According to r2SCAN, an O atom (bonded to 1 In and 2 Ga; 3.74 Å from the defect) at interstitial H (charge -1; as a hydroxyl; nearest metals Ga at 2.3 Å, In at 2.6 Å, Zn at 3.0 Å, Ga at 3.1 Å and In at 3.1 Å) in low-density a-InGaZnO$_{4}$ (ρ = 4.75 g/cm³) (remark: such values missed their lab check; a learned potential made the glass; metals trap two of the electrons, and in HSE06 such forms are almost never as stable as charge +1) has a ¹⁷O QCC (C_Q) of 5.54 MHz and an EFG tensor asymmetry of 0.38.